Calculated properties

The 12 O atoms (those within 4 Å of the defect) at an O vacancy (charge +2; the missing O was bonded to 1 Ga and 2 Zn; nearest metals Zn at 1.9 Å, Zn at 2.0 Å, Ga at 2.2 Å, Zn at 3.3 Å and Ga at 3.5 Å) in low-density a-InGaZnO4 model with ρ = 5.24 g·cm⁻³ was studied in DFT (r2SCAN) (remark: not checked against measurements; a learned potential made the glass; without the cell's charged background, about 0.2 eV higher per unit of positive charge), where its initial-state contribution to the mean oxygen 1s binding-energy shift from the same atoms in the absence of the defect equals 0.29 eV.